Hf3ZrCN3 in Pm-3m, +1.6% biaxial strain in the (110) plane by DFT-PBEsol => DOS near E_F (about ±0.2 eV) 0.281 states/eV per atom, strain-induced change in total energy 10.32 meV atom⁻¹, half-trace of the in-plane stress tensor (compression negative) 8.601 GPa
BaCuAl2 in R-3m by AM05 => DOS near E_F (about ±0.2 eV) 0.784 states/eV per atom, avg. Fermi velocity v_F 4.147 10⁵ m/s
LaAs2 (lanthanum diarsenide) in P21/m by DFT (r2SCAN) (remark: doubtful) => DOS near E_F (about ±0.2 eV) 0.337 states/eV per atom
Ca2Cu2Ge2C in C2/m by DFT (r2SCAN) => DOS near E_F (about ±0.2 eV) 0.436 states/eV per atom